Calculated properties

r²SCAN+rVV10 gives La4RhIrSe2 in P2/m an enthalpy of formation of -1.47 eV per atom.
r²SCAN+rVV10 predicts that Ag2RuO2F4 in C2/m has an electron effective mass for density of states calculations of 4.4 m₀, a conduction band effective density of states N_c at 300 K of 2.3e+20 per cm³, an energy of the next conduction band above the lowest one of 0.12 eV, a hole effective mass of 2.6 m₀, a hole DOS mass m_dh of 8.1 m₀ and an effective density of states in the valence band at 300 K of 5.8e+20 per cm³.
r2SCAN gives Pt₃RhNb in Cmcm an interband ε_2 at 0.5 eV of 110, an interband ε_2 at 0.75 eV of 66, an interband ε_2 at 1 eV of 46, an interband ε_2 at 1.25 eV of 38, an interband ε_2 at 1.5 eV of 39 and an interband ε_2 at 2 eV of 40.
r2SCAN gives RhLaF₇ in P2₁/c an enthalpy of formation of -2.94 eV per atom.
r²SCAN+rVV10 gives C₁₃H₈AuN₃S₂ in C2 a mean atomic volume of 11.9 Å³/atom.
r2SCAN gives GaLaBaO₄ in P2₁/m a b-axis hole effective mass of 0.83 m₀, an effective hole mass along a direction tilted 9° from the normal to the b–c plane of 11 m₀ and a valence-band hole effective mass at an angle of 9° to c of 48 m₀.
r2SCAN gives Mg5AgZn2 in I4/mcm a color coordinate L* of 94, a CIE a* of 0.00, a b* coordinate in CIELAB colour space of 0.00 and a metric chroma C*_ab of 1.
r2SCAN gives AlAgBaF₆ in P312 a basal-plane hole effective mass of 30 m₀.